Calculated properties

| formula | symmetry | theory | density [g/cm³] | energy above competing phases [meV/atom] | cohesive energy [eV/atom] |
|---|---|---|---|---|---|
| Hf2 O7 Y2 | Amm2, No. 38 | r²SCAN | 7.74 | 125 | 7.46 |